{"compound": "Ti4ZnGa11", "space_group": "P4mm", "method": "HSE06", "ΔEf [eV atom⁻¹]": -0.4}
{"compound": "FeRhNi2", "space_group": "I4/mmm", "method": "HSE06", "remark": "doubtful: it includes the strain energy of another functional's geometry", "ΔEf [eV atom⁻¹]": -0.2}
{"compound": "Y4Zr2As5P", "space_group": "Cm", "method": "PBEsol", "ΔEf [eV atom⁻¹]": -1.5}
{"compound": "Sb2SSeTe", "space_group": "Cm", "method": "r²SCAN+D3(BJ)", "ΔEf [eV atom⁻¹]": -0.2}
{"compound": "MnCoPt2Pd2Ni10", "space_group": "I4/mmm", "method": "OFR2", "remark": "doubtful: it includes the strain energy of another functional's geometry", "ΔEf [eV atom⁻¹]": 0.0}
{"compound": "Ti6Bi2P", "space_group": "P-62m", "method": "HSE06", "remark": "doubtful: it includes the strain energy of another functional's geometry", "ΔEf [eV atom⁻¹]": -0.6}
{"compound": "magnesium orthosilicate", "space_group": "P-3m1", "method": "HSE06", "ΔEf [eV atom⁻¹]": -2.9, "measured": "Mg2SiO4 (forsterite, Pnma): formation enthalpy = -2172 kJ/mol (298 K, high-temperature solution calorimetry)"}
{"compound": "Ag2In3Sn2", "space_group": "C2/m", "method": "PBEsol", "ΔEf [eV atom⁻¹]": 0.0}